Calculated properties

formula & symmetry & system & method & remark & result \\
\hline
FeCo$_2$Pt & P2/m, No. 10 & - & GGA-PBEsol & - & shortest Co nearest-neighbour distance 2.564 Å; first-shell Co bond distance (max.) 2.611 Å \\
Co$_3$Sn$_3$Si & Cm, No. 8 & - & r²SCAN & - & shortest Co nearest-neighbour distance 2.266 Å; first-shell Co bond distance (max.) 2.999 Å \\
FeCo$_3$Ni & Cm, No. 8 & - & GGA-PBEsol & - & shortest Co nearest-neighbour distance 2.438 Å; first-shell Co bond distance (max.) 2.485 Å \\
CoNi$_3$SiGe$_3$ & Pm, No. 6 & - & GGA-PBEsol & - & shortest Co nearest-neighbour distance 2.302 Å; first-shell Co bond distance (max.) 2.792 Å \\
FeCoPtNi & Pm, No. 6 & - & GGA-PBEsol & - & shortest Co nearest-neighbour distance 2.464 Å; first-shell Co bond distance (max.) 2.838 Å \\
Co$_3$NiSi$_8$ & C2/m, No. 12 & - & GGA-PBE & - & shortest Co nearest-neighbour distance 2.305 Å; first-shell Co bond distance (max.) 2.333 Å \\
K$_2$CoI$_4$ & P2$_1$/m, No. 11 & - & GGA-PBEsol & - & shortest Co nearest-neighbour distance 2.536 Å; first-shell Co bond distance (max.) 2.537 Å \\
Co$_4$InBi & P-6m2, No. 187 & at 12 GPa & GGA-PBEsol & doubtful & shortest Co nearest-neighbour distance 2.432 Å \\
RuRhCo$_2$ & Cm, No. 8 & - & GGA-PBE & - & shortest Co nearest-neighbour distance 2.522 Å; first-shell Co bond distance (max.) 2.651 Å \\
CoCrGe$_2$ & P2$_1$, No. 4 & - & GGA-PBE & - & shortest Co nearest-neighbour distance 2.367 Å; first-shell Co bond distance (max.) 3.000 Å \\
PtCo7Ge7Si & Cm & - & GGA-PBEsol & - & shortest Co nearest-neighbour distance 2.285 Å; first-shell Co bond distance (max.) 2.950 Å \\
AuCoAs & P-62m, No. 189 & at 5 GPa & GGA-PBEsol & doubtful & shortest Co nearest-neighbour distance 2.548 Å \\
Co$_3$NiGe$_2$ & Pm, No. 6 & - & GGA-PBEsol & - & shortest Co nearest-neighbour distance 2.322 Å; first-shell Co bond distance (max.) 2.739 Å \\
CoAu$_2$Ag & C2/m, No. 12 & - & GGA-PBEsol & - & shortest Co nearest-neighbour distance 2.681 Å; first-shell Co bond distance (max.) 2.852 Å \\
CoRuNi$_2$Ge$_4$ & Pm, No. 6 & - & GGA-PBEsol & - & shortest Co nearest-neighbour distance 2.359 Å; first-shell Co bond distance (max.) 2.562 Å \\
ScRh3Co3P4 & Pm & - & GGA-PBEsol & - & shortest Co nearest-neighbour distance 2.167 Å; first-shell Co bond distance (max.) 2.815 Å \\
Fe5CoNi4 & C2/m & - & GGA-PBE & - & shortest Co nearest-neighbour distance 2.502 Å; first-shell Co bond distance (max.) 2.551 Å \\